Calculated properties

- θ-alumina, (V_{O}–V_{Al}) defect complex, charge +1, spin 1, on the Al site with 4 O at a mean 1.77 Å and the O site with 3 Al at a mean 1.83 Å, about C1 symmetry: r2SCAN on HSE06 geometries net spin on all the Al atoms -0.03 electrons, net spin on all the O atoms 2.03 electrons